transition-state theory on rev-vdW-DF2//r2SCAN+rVV10 run on clean Cu(111) surface, reaction [C5HF6O2]* + Ru(tmm)(CO)3 → [C5HF6O2]Ru(tmm)(CO)2* + CO (Ru(tmm)(CO)3 = tricarbonyl(trimethylenemethane)ruthenium) at a full inhibitor layer of hexafluoroacetylacetone (enol) (bound by Hhfac → C5HO2F6* + ½ H2; 2.7 per nm²), 1.48 nm² supercell, gas pressure 10 Pa (remark: not checked against measurements; an unconfirmed saddle; with estimated vibrations) finished: common logarithm of the forward reaction rate coefficient (per second, from the adsorbed state) at 250 °C = -9.3, log10 of the reactive sticking coefficient at 250 °C = -24.9
transition-state theory on rev-vdW-DF2//r2SCAN+rVV10 run on amorphous HfO₂ with 6.7×10¹⁴ OH/cm², reaction [C4H10O3Si]H* + HfCl4 → [C4H10O3Si]HfCl3* + HCl at a full inhibitor layer of butyltrihydroxysilane (bound by Si(nBu)(OH)3 + OH* → SiC4H11O3* + H2O; 4.2 per nm²), 1.19 nm² supercell, gas pressure 10 Pa (remark: not checked against measurements; from a constrained structure, not a true saddle; one patch of a glass that a learned potential made; the products lie above the transition state; the reference layer relaxed to a lower form; with estimated vibrations) finished: common logarithm of the forward reaction rate coefficient (per second, from the adsorbed state) at 250 °C = 6.0, log10 of the reactive sticking coefficient at 250 °C = -7.2
transition-state theory on rev-vdW-DF2//r2SCAN+rVV10 run on bare TiN(100), reaction [C2H6N]* + Mo(cht)(CO)3 → [C2H6N]Mo(cht)(CO)2* + CO (Mo(cht)(CO)3 = tricarbonyl(cycloheptatriene)molybdenum) at a full inhibitor layer of bis(dimethylamino)dimethylsilane (bound by SiMe2(NMe2)2 → SiC4H12N* + C2H6N*; 1.1 per nm²), less one molecule per cell,, 1.78 nm² cell, gas at 10 Pa (remark: not checked against measurements; a spectator ligand has slipped on or left its metal; an unconfirmed saddle; other bonds change too; with estimated vibrations) finished: common logarithm of the forward reaction rate coefficient (per second, from the adsorbed state) at 250 °C = -12.7
transition-state theory on rev-vdW-DF2//r2SCAN+rVV10 run on clean W(110) surface, reaction [C8H18O3P]* + MoCl5 → Cl* + [C8H18O3P]MoCl4* at a full inhibitor layer of octylphosphonic acid (bound by OctPO3H2 → PC8H18O3* + ½ H2; 5.4 per nm²), less one molecule per cell,, 1.48 nm² supercell, gas pressure 10 Pa (remark: not checked against measurements; from a constrained structure, not a true saddle; the adsorbed precursor is ionized, so this holds only at about one per cell; the reference layer relaxed to a lower form; with estimated vibrations) finished: common logarithm of the forward reaction rate coefficient (per second, from the adsorbed state) at 400 °C = 10.9, log₁₀ of the forward reaction rate per surface site (s⁻¹) at 400 °C, back reaction ignored = 4.1
transition-state theory on optB88-vdW//r2SCAN+rVV10 run on amorphous SiO₂ with 4.1×10¹⁴ OH/cm², reaction O-H* + CoCp(CO)2 → O-Co(CO)2* + CpH (CoCp(CO)2 = dicarbonyl(cyclopentadienyl)cobalt) at a full inhibitor layer of bis(dimethylamino)dimethylsilane (bound by SiMe2(NMe2)2 + H* → SiC4H12N* + C2H7N; 2.1 per nm²), less one molecule per cell,, 1.45 nm² supercell, gas pressure 10 Pa (remark: not checked against measurements; one patch of a glass that a learned potential made; the reference layer relaxed to a lower form; the slab has a lower form; with estimated vibrations) finished: common logarithm of the forward reaction rate coefficient (per second, from the adsorbed state) at 250 °C = -5.7
transition-state theory on rev-vdW-DF2//r2SCAN+rVV10 run on clean Ru(0001) surface, reaction Hf(NMe2)4 → Hf(NMe2)3* + NMe2* (Hf(NMe2)4 = tetrakis(dimethylamido)hafnium) at a full inhibitor layer of 1-hexene (bound by BuCHCH2 → C6H11* + ½ H2; 4.4 per nm²), less one molecule per cell,, 1.57 nm² supercell, gas pressure 10 Pa (remark: not checked against measurements; a structure isn't fully relaxed; from a constrained structure, not a true saddle; the inhibitors move aside, over an unknown barrier; with estimated vibrations) finished: common logarithm of the forward reaction rate coefficient (per second, from the adsorbed state) at 250 °C = -16.8